InSbSe(001) surface (No. 62)
functional: r2SCAN+rVV10
VBM depth below vacuum: 5.32 eV

Tm5Pb3Ge (P63/mcm)
functional: PBEsol
incompressibility: 69 GPa

Sc$_{8}$Bi$_{7}$Se (No. 225)
functional: phonons alone in r2SCAN, at 300 K
electron mean free path λ at room temperature (r2SCAN): 13.6 nm

Ta$_{2}$Fe$_{4}$ZnSn (No. 123)
functional: r2SCAN+rVV10
incompressibility: 162 GPa

hexagonal PrAu2Al3 (P6/mmm)
functional: r2SCAN
r2SCAN square-wire resistivity ρ (w = 8 nm, T = 300 K): 29.7 μΩ cm

Tm3Mg11 (Immm)
functional: r2SCAN
density: 3.73 g/cm³
D(E$_{F}$): 0.60 per eV per atom

Al2Si2O7 (C2/m)
functional: HSE06
theoretical minimum direct band gap: 7.35 eV
density: 3.45 g/cm³
formation energy ΔE$_{cp}$ relative to the most competing phases: 94 meV per atom
measured: Al2Si2O7 (metakaolinite): density = 2.6 g/cm³ (298 K)

YZr$_{2}$Pt$_{2}$AuSb$_{4}$ (No. 122)
functional: an independent-particle absorption spectrum (r2SCAN, shifted to HSE06's gap)
theoretical absorption onset offset E$_{onset}$ − E$_{g}$: 0.37 eV
birefringence at a wavelength of 589 nm: 1.097
real part of the complex refractive index at 589 nm: 5.05

(NO)F·3HF (No. 9)
functional: r2SCAN+rVV10
incompressibility: 23 GPa

LuCuO3 (Ama2)
functional: r2SCAN+U with independent particles and r2SCAN+U's gap
variation of the optical absorption onset with polarisation: 0.06 eV
ε$_{∞}$ (IPA): 7.80
abs. coeff. (589 nm): 34.50 per μm
theoretical maximum solar cell efficiency for a film 50 nm thick: 14.9 %

YScSe3 (Pnma)
functional: PBEsol
cell volume per atom: 23.3 Å3/atom

CsLiGa$_{2}$S$_{2}$Cl$_{4}$ (No. 1)
functional: HSEsol
cell volume per atom: 26.4 Å3/atom

Cu$_{15}$In$_{4}$CrS$_{20}$ (No. 82)
functional: r2SCAN+rVV10
magnetic moment: 0.00 μ_B/atom

YGaN$_{2}$ (No. 122)
functional: MPB, on r2SCAN with the gap of HSE06
minimum center-to-center spacing of two waveguides at a wavelength of 532 nm: 565 nm

MgSc$_{3}$N$_{4}$ (No. 221)
functional: r2SCAN
magnetic moment: 0.08 μ_B/atom

LiZr$_{3}$Co$_{3}$SnBi$_{2}$ (No. 156), temperature: 900, bands: hse06, carriers: holes, doping: 19
functional: AMSET without the carriers' screening of phonons (r2SCAN's bands fitted to HSE06's, with spin-orbit coupling)
thermoelectric power from AMSET for 10¹⁹ holes/cm³ at 900 K: 537 μV K⁻¹
p-type PF_max (AMSET, 900 K): 24.4 μW/(cm K²)
AMSET best-axis power factor S²σ at optimal hole doping at 900 K: 27.5 μW/(cm K²)
ratio of the maximum p-type power factor along the best axis to the worst-axis power factor at the same carrier concentration (AMSET, 900 K): 1.3
figure of merit zT at 900 K and optimal hole doping, using an assumed value of κ$_{l}$: 1.21

La6MgIn (P4/mmm)
functional: r2SCAN
incompressibility: 33 GPa

V$_{2}$W$_{2}$O$_{11}$ (No. 19)
functional: r2SCAN+U
G-modulus: 51 GPa
elastic modulus (E): 112 GPa

witherite (BaCO$_{3}$)
functional: HSE06, of the electrons alone, at long wavelengths
birefringence δ: 0.140
refractive index: 1.610
measured: size of the birefringence = 0.148 (witherite, at 589 nm, gamma minus alpha), refractive index = 1.6 (pigment)

BiF$_{3}$ (No. 194)
functional: r2SCAN
ΔH$_{f}$: -2.57 eV atom⁻¹
measured: BiF3 (phase not stated): formation enthalpy = -900 kJ/mol, or -2.33 eV/atom (298 K)

BiSb3O6 (P21), (011) surface
functional: r2SCAN+rVV10
E$_{surf}$: 0.32 J m⁻²

Sc$_{3}$H$_{2}$S$_{2}$ (No. 166)
functional: r2SCAN
cell volume per atom: 14.0 Å3/atom

WSi2O6 (C2/c)
functional: self-consistent phonons (a learned potential corrected by r2SCAN+U, on DFT's structure as the potential relaxed it when warm)
SCPH vibrational Helmholtz free energy at T = 600 K (r2SCAN+U-corrected ML potential): 0.8 meV per atom
volume per atom at 600 K from SCPH with an r2SCAN+U-corrected potential: 12.39 Å3/atom
anharmonicity measure σ at 600 K from SCPH with an r2SCAN+U-corrected potential: 0.28

Y2PaRu2 (Immm)
functional: r2SCAN
ΔH$_{f}$: -0.56 eV atom⁻¹